Pd2Au8InSn (P-1)
functional: r2SCAN meta-GGA
mean distance from Sn to its 12 nearest neighbours: 2.937 Å